First-principles data

* film of hexagonal NbN(10-10) on cubic KH(100): r²SCAN+rVV10 with HSE06 band edges (remark: this method failed a lab check: a barrier's change between two metals on one substrate) electron barrier 3.86 eV, hole barrier 0.648 eV
* film of tetragonal TiAlN2(001) [rock salt (100)] on rhombohedral InGaZnO4(11-20): r²SCAN+rVV10 with HSE06 band edges (remark: this method failed a lab check: a barrier's change between two metals on one substrate) electron barrier -0.211 eV, hole barrier 3.20 eV
* P63/mmc La(0001) on Fd-3m C(111): r²SCAN+rVV10 with HSE06 band edges (remark: this method failed a lab check: a barrier's change between two metals on one substrate) electron barrier 4.07 eV, hole barrier 1.23 eV
* film of cubic Al(111) on tetragonal KAlF4(102), lattice match 3: r²SCAN+rVV10 with HSE06 band edges (remark: this method failed a lab check: a barrier's change between two metals on one substrate) electron barrier 2.44 eV, hole barrier 7.25 eV
* film of cubic Na(110) on orthorhombic BaPdS2(010): r²SCAN+rVV10 with HSE06 band edges (remark: this method failed a lab check: a barrier's change between two metals on one substrate) electron barrier 0.142 eV, hole barrier 1.06 eV
* Pm-3m Ni3Si(111) on P63/mmc MoSe2(0001): r²SCAN+rVV10 with HSE06 band edges (remark: this method failed a lab check: a barrier's change between two metals on one substrate) electron barrier 0.519 eV, hole barrier 0.883 eV
* P-3m1 Ag2F(10-10) on R3m CsGeI3(11-20): r²SCAN+rVV10 with HSE06 band edges (remark: this method failed a lab check: a barrier's change between two metals on one substrate) electron barrier 0.697 eV, hole barrier 0.371 eV
* film of tetragonal FePt(101) on monoclinic La2SiO5(010): r²SCAN+rVV10 with HSE06 band edges (remark: this method failed a lab check: a barrier's change between two metals on one substrate) electron barrier 2.78 eV, hole barrier 3.46 eV